Computed values

Formula	Space group	Case	Theory	Remark	Result
gaseous V(NtBu)H3⁺	-	doublet, rearranged, cation of: (tert-butylimido)trihydridovanadium	ωB97X-D3(BJ)	lacks the spin-orbit correction	zero-point energy 4.167 eV
YAG (Y3Al5O12)	-	vanadium dopant on an aluminum site, on the 16a site with 6 O neighbours at a mean 1.92 Å	DD-RSH-CAM	less sure for a partly filled d or f shell; a charge may not be stable; the carriers may be the host's own; the host's gap may be too wide; this method missed its lab check	transition level above valence band (-1/-2) 7.91 eV; transition level below conduction band (-1/-2) 0.17 eV
third transition structure of water cleaving the Si-N bond of SiF3-NHCH3 (SiCN cluster model) in aqueous solution	-	3 further explicit waters, in pure water, associative path; at this point: 2 H transfers	B3LYP-D4/C-PCM	-	Si-N distance (bond to the leaving group) 1.758 Å; magnitude of the imaginary frequency 650 cm-1
HfH(NH2)Cl2* → Hf(NH2)Cl2* + H* on Hf/N-terminated HfN(100)	-	-	r²SCAN+rVV10//rev-vdW-DF2	the same calculation in rev-vdW-DF2 missed its lab check	activation barrier from the adsorbed reactant 1.56 eV
Mo3Si	Pm-3n	chlorine interstitial defect, most stable site, Cl next to 1 Si and 3 Mo	DFT-r2SCAN	-	vibrational energy ħω of Cl in the fixed host (lowest of three modes) 46 meV; vibrational energy ħω of Cl in the fixed host (middle of three modes) 46 meV; vibrational energy ħω of Cl in the fixed host (highest of three modes) 51 meV
α-cristobalite SiO2(101) with a single-silanol surface concentration of 4.9 × 10¹⁴ cm⁻²	-	reaction O-AlMe(OiPr)* + OH → O-AlMe(OCMe2)* + H2O (hydrogen abstraction by a radical; following O-H* + AlMe2(OiPr) → O-AlMe(OiPr)* + CH4; the grafted Al is bonded to one O and one OH of the surface), 1.63 nm² cell	r²SCAN+rVV10	-	change in the cell's outward dipole (after the step, with any gaseous product gone, from the surface before the step) -0.06 e Å
Pt(CH3)2(CO)2(g) + 7 H2O2(g) → Pt(s) + 2 CO2(g) + 2 CO(g) + 10 H2O(g)	-	-	RPBE//rev-vdW-DF2	this method missed its lab check, putting depositions too far uphill	electronic reaction energy -21.10 eV; reaction free energy with each gas at 1 bar (200 °C) -25.02 eV; reaction free energy with each gas at 1 bar (300 °C) -25.80 eV; reaction free energy with each gas at 1 bar (400 °C) -26.55 eV
bare Al(111) surface	-	C atom (in C2H6Ga; bonded to 3 H and Ga; one of 2 alike) of the adsorbed product of the step GaMe3 → GaMe2* + Me*, coverage 0.91 per nm²	r²SCAN+rVV10	the product may have lower forms	bond length C-H 1.09 Å; bond length C-Ga 1.99 Å; height above the adsorbate-free surface's top heavy atom 3.3 Å